First-principles data

At the r2SCAN level, tetragonal Y12Ru3In2 (space group I4/mmm) shows an Y 4d PDOS at E_F (states/eV/Y atom) of 0.77, a Ru 4d PDOS at E_F (states/eV/Ru atom) of 0.23, an In 5s PDOS at E_F (states/eV/In atom) of 0.016 and an In 5p PDOS at E_F (states/eV/In atom) of 0.63.
At the r2SCAN level, VIr2Pd (space group Ama2) shows a formation energy from the elements of -0.38 eV per atom.
According to r2SCAN, Ca8MgGa2 (space group Immm) has an electric field gradient V_zz at Mg of -1.13 ×10²¹ V/m², an asymmetry parameter of the electric field gradient at Mg of 0.74, an unsigned quadrupole coupling constant (QCC) of Mg of 5.44 MHz, a highest nuclear quadrupole resonance frequency of magnesium of 1.50 MHz, an electric field gradient V_zz at Ga of -5.28 ×10²¹ V/m² and an asymmetry parameter of the electric field gradient at Ga of 0.27.
At the HSE06 level, tetragonal Ba2YMn3O8 (space group P4/mmm) shows a calculated VBM–CBM gap of 0.00 eV.
At the r2SCAN level, orthorhombic PdPtCuIn (space group Pmmm) shows a NN Pd–In separation of 2.74 Å and a NN Pt–Cu separation of 2.74 Å.
At the r2SCAN level, Ti2NiAs2 (space group P63/mmc) shows an ε_2 at 3 eV excluding the intraband (Drude) term of 14 and an ε_2 at 5 eV excluding the intraband (Drude) term of 8.0.
At the r2SCAN level, tetragonal Mn6AlSi (space group P4/mmm) shows a plasma frequency ω_p of 3.25 eV, a Fermi velocity v_F (rms) of 3.03 ×10⁵ m/s, an interconnect figure of merit ρλ of 15.6 ×10⁻¹⁶ Ω m², a smallest principal plasma frequency of 3.13 eV, a maximum plasma frequency of 3.30 eV and a ρλ along the most favorable axis of 14.0 ×10⁻¹⁶ Ω m².
At the r2SCAN level, Ca2RhIrSn4 (space group Amm2) shows an electronic density of states N(E_F) with SO coupling of 0.35 per eV per atom.
According to r²SCAN+rVV10, tetragonal ordered Mg0.5Cd0.5Se (space group I-42d) has an electric field gradient V_zz at Mg of -0.117 ×10²¹ V/m², an asymmetry parameter of the electric field gradient at Mg of 0.00, an unsigned quadrupole coupling constant (QCC) of Mg of 0.565 MHz, a highest nuclear quadrupole resonance frequency of magnesium of 0.169 MHz, an electric field gradient V_zz at Cd of 0.54 ×10²¹ V/m² and an asymmetry parameter of the electric field gradient at Cd of 0.00.
At the HSE06 level, ScInO3 (space group Pnma) shows a calculated direct band gap of 4.45 eV and a calculated band-gap energy (incl. SOC) of 4.44 eV.
According to r²SCAN+rVV10, BiAsN (space group Cm) has a hole effective mass along [100] of 0.39 m_e, a m_h* along b of 0.49 m_e and an out-of-plane hole effective mass (⊥ ab) of 8.5 m_e.
At the r2SCAN level, orthorhombic Ti3Pd5 (space group Ibam) shows a color coordinate L* of 77, a CIELAB a* of -1, a b* of 1 and a chroma C* of 1.